Calculated properties

When ReAl (#129) is calculated with r2SCAN+rVV10, the highest plasma frequency of any direction is 2.24 eV and the difference between the highest and the lowest plasma frequency is 0.28 eV.
When ThAsTe<sub>2</sub> (#63) is calculated with r2SCAN+rVV10, the highest plasma frequency of any direction is 7.18 eV and the difference between the highest and the lowest plasma frequency is 5.76 eV.